DFT results

## HfNi2Si3Ti2 in Pm, neutral Ni-on-Ti antisite defect (Ni_Ti) (9-fold site), 32-atom supercell, referenced to the pure elements
GGA-PBEsol results
E_form: 0.8 eV

## PdY3Zn2 in P4/mmm, neutral Zn vacancy (V_Zn), 24-atom supercell, referenced to the pure elements
SevenNet-0 (machine-learned potential) results
E_form: 1.1 eV

## AuCoNSr2 in P4/mmm, neutral Co-on-Au antisite defect (Co_Au), 30-atom supercell, referenced to the pure elements
r2SCAN+rVV10 results
remark: doubtful: it includes the strain energy of another functional's geometry
E_form: 2.3 eV

## In9Ir2Sr in P6/mmm, neutral Ir vacancy (V_Ir), 36-atom supercell, referenced to the pure elements
N12 results
remark: doubtful: it includes the strain energy of another functional's geometry
E_form: 1.0 eV

## Ge2Si in Pmm2, neutral Si-on-Ge antisite defect (Si_Ge) (site 8 of 8), 48-site supercell, μ_Si at the Si-rich limit
GGA-PBEsol results
E_form: 0.0 eV

## Al5As5In2Sb2 in Cm, neutral In-on-Al antisite defect (In_Al) (site 2 of 5), 42-atom supercell, referenced to the pure elements
AM05 results
remark: doubtful: it includes the strain energy of another functional's geometry
E_form: 0.3 eV

## Al2As5Ga5Sb2 in Cm, neutral As vacancy (V_As) (site 4 of 5), 42-atom supercell, referenced to the pure elements
MACE-MPA-0 (machine-learned potential) results
E_form: 2.7 eV

## Ba3Ti2MnO9 in P-3m1, neutral O interstitial, 45-atom cell, from the pure elements
vdW-DF2 results
remark: doubtful: it includes the strain energy of another functional's geometry
E_form: 2.9 eV

## Ag5MgY2 in I4/mmm, neutral Ag-on-Mg antisite defect (Ag_Mg), 32-atom supercell, referenced to the pure elements
HSE06 results
remark: doubtful: it includes the strain energy of another functional's geometry
E_form: 0.3 eV

## As5Ga6InP2 in Imm2, neutral As vacancy (V_As) (site 1 of 5), 28-atom supercell, referenced to the pure elements
r²SCAN results
E_form: 2.8 eV

## AlAs2In6Sb5 in Cm, neutral In vacancy (V_In) (site 5 of 6), 42-atom supercell, referenced to the pure elements
r²SCAN results
remark: doubtful
E_form: 3.0 eV

## Co3Ga3Ge in R-3m, neutral Co-on-Ge antisite defect (Co_Ge), 28-atom supercell, referenced to the pure elements
BLYP results
remark: doubtful: it includes the strain energy of another functional's geometry
E_form: -0.5 eV

## N2Ti5 in P-1, neutral Ti vacancy (V_Ti) (site 1 of 3), 28-site supercell, μ_N at the N-rich limit
MS-PBEl results
remark: doubtful: it includes the strain energy of another functional's geometry
E_form: 2.2 eV

## Zr6CoSn2 in P-62m, neutral Sn vacancy, 27-atom cell, from the pure elements
r²SCAN results
E_form: 3.5 eV

## Cd2SSe4Zn3 in R3m, neutral Cd vacancy (V_Cd) (next to 4 Se), 30-atom supercell, referenced to the pure elements
HSE06 results
remark: doubtful: it includes the strain energy of another functional's geometry
E_form: 3.9 eV

## Hf3S4Te2 in P-3m1, neutral Te vacancy (V_Te), 36-atom supercell, referenced to the pure elements
rVV10 results
E_form: 2.7 eV

## Ta2BP in P63/mmc, neutral P interstitial, 32-atom cell, from the pure elements
SevenNet-0 (machine-learned potential) results
E_form: 0.9 eV

## Li2O3Ta in C2/m, neutral Li vacancy (V_Li) (site 3 of 3), 36-atom supercell, referenced to the pure elements
WC results
remark: doubtful: it includes the strain energy of another functional's geometry
E_form: 2.0 eV

## GaHf2O6Rb in P4/mmm, neutral Ga-on-Hf antisite defect (Ga_Hf), 30-atom supercell, referenced to the pure elements
r²SCAN results
E_form: 7.3 eV

## PtS6SnZr in Cm, neutral Zr vacancy (V_Zr), 36-atom supercell, referenced to the pure elements
LDA results
remark: doubtful: it includes the strain energy of another functional's geometry
E_form: 7.9 eV

## Y3Pd12In in P4/mmm, neutral Pd-on-Y antisite (site 1 of 2), 32-atom cell, from the pure elements
SevenNet-0 (machine-learned potential) results
E_form: 3.3 eV

## Al5N4P in I-4m2, neutral N interstitial, 50-atom cell, from the pure elements
r2SCAN+rVV10 results
E_form: -0.2 eV

## CdMg2O6Te in R3, neutral Cd vacancy (V_Cd), 40-atom supercell, referenced to the pure elements
TM results
remark: doubtful: it includes the strain energy of another functional's geometry
E_form: 5.4 eV

## GaSb3Zr2 in P-4m2, neutral Zr-on-Sb antisite defect (Zr_Sb) (9-fold site), 24-atom supercell, referenced to the pure elements
SevenNet-0 (machine-learned potential) results
E_form: 1.7 eV